{"compound": "beta-calcium orthosilicate", "space_group": "P21/c, #14", "method": "diffusion Monte Carlo on cohesion (with LDA's fixed nodes, against r2SCAN)", "diffusion Monte Carlo correction to the cohesive energy [eV atom⁻¹]": -0.09}
{"compound": "ScAlCO", "space_group": "R-3m", "method": "diffusion Monte Carlo on cohesion (with LDA's fixed nodes, against r2SCAN)", "diffusion Monte Carlo correction to the cohesive energy [eV atom⁻¹]": 0.00}
{"compound": "tetragonal Rb2KScF6", "method": "diffusion Monte Carlo on cohesion (with LDA's fixed nodes, against r2SCAN)", "diffusion Monte Carlo correction to the cohesive energy [eV atom⁻¹]": 0.06}
{"compound": "Rb3AlO3", "space_group": "C2/m", "method": "diffusion Monte Carlo on cohesion (with LDA's fixed nodes, against r2SCAN)", "diffusion Monte Carlo correction to the cohesive energy [eV atom⁻¹]": -0.01}
{"compound": "SrSi2B2O8", "space_group": "Pnma", "method": "diffusion Monte Carlo on cohesion (with LDA's fixed nodes, against r2SCAN)", "diffusion Monte Carlo correction to the cohesive energy [eV atom⁻¹]": -0.03}
{"compound": "BaMg2P2", "space_group": "P-3m1, #164", "method": "diffusion Monte Carlo on cohesion (with LDA's fixed nodes, against r2SCAN+rVV10)", "diffusion Monte Carlo correction to the cohesive energy [eV atom⁻¹]": -0.25}
{"compound": "LiAsTeO6", "space_group": "P312, #149", "method": "diffusion Monte Carlo on cohesion (with LDA's fixed nodes, against r2SCAN)", "diffusion Monte Carlo correction to the cohesive energy [eV atom⁻¹]": -0.13}
{"compound": "α-arsenic(III) selenide", "method": "diffusion Monte Carlo on cohesion (with LDA's fixed nodes, against r2SCAN+rVV10)", "diffusion Monte Carlo correction to the cohesive energy [eV atom⁻¹]": -0.17}
{"compound": "Li2O", "space_group": "Fm-3m", "method": "diffusion Monte Carlo on cohesion (with LDA's fixed nodes, against r2SCAN)", "diffusion Monte Carlo correction to the cohesive energy [eV atom⁻¹]": 0.05}
{"compound": "trigonal Se", "space_group": "P3121", "method": "diffusion Monte Carlo on cohesion (with LDA's fixed nodes, against r2SCAN+rVV10)", "diffusion Monte Carlo correction to the cohesive energy [eV atom⁻¹]": -0.23}
{"compound": "C4N4S3", "space_group": "P21/m, #11", "method": "diffusion Monte Carlo on cohesion (with LDA's fixed nodes, against r2SCAN+rVV10)", "diffusion Monte Carlo correction to the cohesive energy [eV atom⁻¹]": -0.19}
{"compound": "K-phase YSiO2N", "space_group": "C2/c", "method": "diffusion Monte Carlo on cohesion (with LDA's fixed nodes, against r2SCAN)", "diffusion Monte Carlo correction to the cohesive energy [eV atom⁻¹]": 0.02}